{"compound": "α-cristobalite SiO2(101) with 4.9 single silanols per nm²", "system": "C atom (in C6H19GaN3; bonded to 3 H and N; C-N 1.48 Å; one of 2 alike) of reacted Ga(NMe2)3 (turned into C6H19GaN3 (with H from the slab, on O)), coverage 0.61 per nm²", "method": "HSE06 ΔSCF on r²SCAN+rVV10 geometries", "remark": "its lab check passed, but had no case like this; other products may be lower", "C 1s XPS binding energy referred to the vacuum level of the surface before adsorption and calibrated to a single measured peak [eV]": 291.94}